Simulation summary

With r2SCAN, we obtain for tetragonal AcBiV2O8 in I-4m2 a calculated E_g (direct) of 3.71 eV and a calculated E_g (with SOC) of 3.23 eV.